formula & symmetry & method & result \\
\hline
Sr$_{3}$Ca$_{2}$Ge$_{2}$N$_{6}$ & C2/m & r2SCAN & enthalpy of formation -0.88 eV atom⁻¹ \\
MnOs3B8 & P63/mmc & PBEsol & phonon-limited electrical resistivity at 300 K in the lowest-resistivity direction 8.22 micro-ohm cm; maximum-to-minimum directional resistivity ratio 3.70; resistivity due to phonon scattering at 77 K, calculated with Ziman's formula 1.53 micro-ohm cm; phonon-limited (1/ρ)(dρ/dT) at T = 300 K 0.422 % per K; electron momentum relaxation time at 300 K (Drude model) 19.2 fs; plasma frequency (PBEsol) 3.99 eV \\